DFT results

[optB88-vdW//r2SCAN+rVV10] clean W(110) surface, reaction Si(OH)(OtBu)3 → Si(OtBu)3* + OH* (Si(OH)(OtBu)3 = tris(tert-butoxy)(hydroxy)silane) at a full inhibitor layer of aniline (bound by aniline → C6H6N* + ½ H2; 2.7 per nm²), 1.48 nm² cell (remark: not checked against measurements; from a constrained structure, not a true saddle): saddle-point energy relative to the isolated reactants = 0.41 eV, energy barrier with respect to the adsorbed state = 1.72 eV, ΔETS = ETS(with inhibitor) − ETS(without inhibitor), best site on each surface = 1.99 eV
[optB88-vdW//r2SCAN+rVV10] a-HfO2 with a surface OH coverage of 6.7 per nm², reaction [C7H5O2]* + Hf(NMe2)4 → NMe2* + [C7H5O2]Hf(NMe2)3* (Hf(NMe2)4 = tetrakis(dimethylamido)hafnium) at a full inhibitor layer of benzoic acid (bound by PhCOOH + OH* → C7H5O2* + H2O; 5.0 per nm²), less one molecule per cell,, 1.19 nm² cell (remark: not checked against measurements; from a constrained structure, not a true saddle; one patch of a glass that a learned potential made): saddle-point energy relative to the isolated reactants = 2.67 eV, energy barrier with respect to the adsorbed state = 3.67 eV
[r2SCAN+rVV10] TiN(100) (clean surface), reaction Mo(CO)6 → Mo(CO)5* + CO* at a full inhibitor layer of iodoethane (bound by EtI → C2H5* + I*; 1.7 per nm²), 1.78 nm² cell (remark: not checked against measurements; the inhibitors move aside, over an unknown barrier): saddle-point energy relative to the isolated reactants = -0.45 eV, ΔETS = ETS(with inhibitor) − ETS(without inhibitor), best site on each surface = 0.64 eV